Calculated properties

Mo monomer on Ru(0001) with a quarter of the first-layer atoms replaced by Bi | GGA-PBEsol (remark: the adatom is metastable, as it's lower once it enters or rearranges the surface; the clean slab's structure differs between functionals; the added element's arrangement is assumed) | nearest-neighbor Ru distance at the lowest-energy site: 2.33 Å | z$_{ad}$ − z$_{top}$(clean) at the lowest-energy site: 0.65 Å | Bader charge in the most favourable adsorption site: 0.37 e | magnitude of the adatom's Hirshfeld magnetic moment (spin only) at the lowest-energy site: 0.00 μ_B